Formula, System, Theory, Remark, Intensity-weighted harmonic frequency ΣI_iω_i/ΣI_i [cm-1]
"hydroxylated monoclinic HfO2(-111), with 2.3 terminal OH and 2.3 bridging OH per nm²", "band of the antisymmetric C-H stretch of CH3 bonded to Al (2 modes per cell) at the reacting site after the step O-H* + AlMe3 → O-AlMe2* + CH4, 1.3 nm² cell", rev-vdW-DF2, such values missed their lab check in r2SCAN+rVV10; the product may have lower forms, 2986